Calculated properties

compound & space group & case & method & remark & result \\
\hline
lead(II) titanate & Amm2, orthorhombic & - & MGGAC & - & hole conductivity effective mass (directional harmonic mean) 0.465 m0 \\
C6H14N4O4Te2 & P-1 & - & r2SCAN+D3(BJ) & doubtful & hole conductivity effective mass (directional harmonic mean) 1.423 m0 \\
LiAg$_{3}$HfTe$_{4}$ & P$\bar{4}$3m, cubic & - & r²SCAN & - & hole conductivity effective mass (directional harmonic mean) 0.469 m0; G$_{H}$ 11.73 GPa; VRH-averaged elastic modulus E 31.02 GPa; elastic stiffness c11 46.33 GPa; elastic stiffness c12 20.45 GPa \\
Al$_{2}$Se$_{3}$S$_{2}$ & Cm, monoclinic & - & r²SCAN & - & hole conductivity effective mass (directional harmonic mean) 2.429 m0; G$_{H}$ 24.16 GPa; VRH-averaged elastic modulus E 53.93 GPa; VRH Poisson's ratio 0.116; isotropic aggregate V$_{P}$ 3.965 km s⁻¹ \\
monoclinic HfZrTiS6 & Cm & - & r2SCAN+D3(BJ) & - & hole conductivity effective mass (directional harmonic mean) 0.712 m0 \\
Mg3Cd3S4Se2 & P3m1 & +3% biaxial strain in the (0001) plane & r²SCAN & - & hole conductivity effective mass (directional harmonic mean) 0.561 m0; energy difference ΔE with respect to the unstrained lattice 11.99 meV/atom; average of the two in-plane principal stresses (tension taken as positive) 2.555 GPa \\
C$_{12}$H$_{12}$N$_{2}$Te$_{2}$ & P$\bar{1}$, triclinic & at a pressure of 2 GPa & DFT-LDA & - & hole conductivity effective mass (directional harmonic mean) 0.868 m0 \\
MgSn$_{3}$O$_{4}$ & I4mm, tetragonal & shear strain of +2.4% between the [110] and [001] directions & rev-vdW-DF2 & - & hole conductivity effective mass (directional harmonic mean) 0.921 m0; energy difference ΔE with respect to the unstrained lattice 0.487 meV/atom; shear stress component 0.347 GPa \\